First-principles data

According to r²SCAN, orthorhombic Ta3TiC4 (Cmmm) has a V/N of 10.9 Å3/atom. According to PBE+U, orthorhombic In3Mn2FeO9 (Cmc21) has a unit cell dimension a of 10.27 Å, a b of 5.926 Å and a cell length c of 12.02 Å. At the GGA-PBE level, a sheet of MoS2 (+1% uniaxial strain along a shortest lattice vector, other dimensions held) shows a lowest Γ-point phonon frequency excluding acoustic modes (imaginary reported as negative) of 274.3 cm^-1. According to PBE+D3(BJ), orthorhombic bismuth selenochloride (Pnma) (applied [010]–[001] shear of +2.25%) has an avg. NN distance rNN of 2.834 Å, a min. Cl–1NN distance of 2.932 Å and a longest Cl–X distance (X = first-shell neighbor) of 2.959 Å.